Computed values

DFT (r2SCAN) gives Si₃CS₈ in C2 a density of 1.995 g/cc, an average nearest-neighbor distance ⟨dNN⟩ of 2.008 Å, a lattice constant a of 8.062 Å, a cell parameter along the b axis of 14.07 Å, a unit-cell parameter c of 5.547 Å and a ∠(a, c) of the conventional cell of 111.1 degrees.

DFT (r2SCAN) predicts that Ni₂ZnSi₂ in C2/m has a density of 5.839 g/cc, an average nearest-neighbor distance ⟨dNN⟩ of 2.329 Å, a lattice constant a of 5.182 Å, a cell parameter along the b axis of 6.331 Å, a unit-cell parameter c of 4.323 Å and a ∠(a, c) of the conventional cell of 106.6 degrees.

DFT (r2SCAN) gives Hf₅Cd₄Al in P4/mmm a density of 11.20 g/cc, an average nearest-neighbor distance ⟨dNN⟩ of 2.998 Å, a lattice constant a of 3.030 Å, a unit-cell parameter c of 22.11 Å and an average first-shell bond length around the Cd site of 3.194 Å.

DFT (PBEsol) gives PbH₄O₂Br₂ in C2/m a density of 3.619 g/cc, an average nearest-neighbor distance ⟨dNN⟩ of 1.449 Å, a unit-cell parameter c of 4.353 Å, a ∠(a, c) of the conventional cell of 112.8 degrees and an average Pb-site bond length (2 nearest neighbors) of 2.502 Å.

DFT (r2SCAN) gives In₄NSb₃ in P3m1 a density of 5.803 g/cc, an average nearest-neighbor distance ⟨dNN⟩ of 2.585 Å, a lattice constant a of 4.371 Å, a unit-cell parameter c of 14.51 Å and an average Sb-site bond length (4 nearest neighbors) of 2.787 Å.

Experimentally, AgSbSe2 (R-3m) has a density of 6.6 g/cm³ (rhombohedral). DFT (PBEsol) predicts that AgSbSe2 in R-3m has a density of 7.059 g/cc, an average nearest-neighbor distance ⟨dNN⟩ of 2.815 Å, a lattice constant a of 4.070 Å, a unit-cell parameter c of 19.07 Å and an average Ag-site bond length (6 nearest neighbors) of 2.792 Å.

DFT (r2SCAN) gives Sn3C4Si3 in Imm2 a density of 5.065 g/cc, an average nearest-neighbor distance ⟨dNN⟩ of 2.087 Å, a lattice constant a of 3.112 Å, a cell parameter along the b axis of 3.121 Å, a unit-cell parameter c of 32.98 Å and an average C-site bond length (4 nearest neighbors) of 1.894 Å.

r²SCAN+rVV10 gives C₅As₄ in R3c (under 4 GPa) a density of 5.115 g/cc, an average nearest-neighbor distance ⟨dNN⟩ of 1.661 Å, a smallest first-neighbour distance of arsenic of 1.800 Å, a first-shell As bond distance (max.) of 1.867 Å and a ΔV/V of -41.41 %.